[r²SCAN] La3IrGa3Si2 (space group P-62m): absorptive part ε_2 of the interband dielectric function averaged from 800 to 2500 nm = 18
[r²SCAN] Y2RuAg (space group P4/mmm): absorptive part ε_2 of the interband dielectric function averaged from 800 to 2500 nm = 24
[r²SCAN] LaYGaSi (space group Amm2): absorptive part ε_2 of the interband dielectric function averaged from 800 to 2500 nm = 18
[r²SCAN] Ta2Zn3Al3 (space group Pmmm): absorptive part ε_2 of the interband dielectric function averaged from 800 to 2500 nm = 19
[r²SCAN] SrPt6Al12 (space group R-3m): absorptive part ε_2 of the interband dielectric function averaged from 800 to 2500 nm = 27
[r²SCAN] Hf2Ti3C4 (space group C2/m): absorptive part ε_2 of the interband dielectric function averaged from 800 to 2500 nm = 19
[r²SCAN] Mn6NiPdN2 (space group P4/mmm): absorptive part ε_2 of the interband dielectric function averaged from 800 to 2500 nm = 27
[r²SCAN] La2RhAl3 (space group P6_3/mmc): absorptive part ε_2 of the interband dielectric function averaged from 800 to 2500 nm = 33
[r²SCAN] Rh5IrIn6 (space group P2/m): absorptive part ε_2 of the interband dielectric function averaged from 800 to 2500 nm = 19
[r²SCAN] SrRh6SiAs3 (space group P-6m2): absorptive part ε_2 of the interband dielectric function averaged from 800 to 2500 nm = 27
[r²SCAN] PdCu5 (space group C2/m): absorptive part ε_2 of the interband dielectric function averaged from 800 to 2500 nm = 20
[r²SCAN] CuAg2Au (space group P4mm): absorptive part ε_2 of the interband dielectric function averaged from 800 to 2500 nm = 12
[r2SCAN+rVV10] Sr2Ag4GeSb3 (space group P-4m2): absorptive part ε_2 of the interband dielectric function averaged from 800 to 2500 nm = 27
[r²SCAN] V3PtBe8 (space group P3m1): absorptive part ε_2 of the interband dielectric function averaged from 800 to 2500 nm = 38
[r²SCAN] BiPd2Se3 (space group P-3m1): absorptive part ε_2 of the interband dielectric function averaged from 800 to 2500 nm = 40
[r2SCAN+rVV10] Ta2PtS6 (space group C2/m): absorptive part ε_2 of the interband dielectric function averaged from 800 to 2500 nm = 4.7
[r²SCAN] YCo4Al8 (space group I4/mmm): absorptive part ε_2 of the interband dielectric function averaged from 800 to 2500 nm = 44
[r²SCAN] Sr3In3Ga2 (space group Cmcm): absorptive part ε_2 of the interband dielectric function averaged from 800 to 2500 nm = 23
[r2SCAN+rVV10] La2Ir (space group P-3m1): absorptive part ε_2 of the interband dielectric function averaged from 800 to 2500 nm = 29
[r²SCAN] ScZrSe2 (space group Imm2): absorptive part ε_2 of the interband dielectric function averaged from 800 to 2500 nm = 16
[r²SCAN] CaIr4Si3 (space group P4/mmm): absorptive part ε_2 of the interband dielectric function averaged from 800 to 2500 nm = 30
[r²SCAN] VNiRuGe (space group I-4m2): absorptive part ε_2 of the interband dielectric function averaged from 800 to 2500 nm = 44
[r²SCAN] Ni4Al3Si (space group P4/mmm): absorptive part ε_2 of the interband dielectric function averaged from 800 to 2500 nm = 9.9
[r²SCAN] Hf4GaBi (space group I422): absorptive part ε_2 of the interband dielectric function averaged from 800 to 2500 nm = 25